DFT results

According to r2SCAN ΔSCF on r2SCAN+rVV10 geometries, a Ru atom (bonded to 10 C) of intact adsorbed Ru(EtCp)2 on HfO2 (amorphous, 6.7 surface F per nm²) (at a coverage of 0.84/nm²) (remark: not checked against measurements; one small patch, and a learned potential made the glass; the surface is metastable, as it has a lower form; less sure for a transition metal in a compound) has a core-level Ru 3d5/2 binding-energy shift (relative to Ru bonded to 10 C in gaseous Ru(EtCp)2) of 0.21 eV, an initial-state part of the Ru 3d5/2 shift (relative to Ru bonded to 10 C in gaseous Ru(EtCp)2) of 1.16 eV and a final-state (screening) part of the Ru 3d5/2 shift (relative to Ru bonded to 10 C in gaseous Ru(EtCp)2) of -0.95 eV.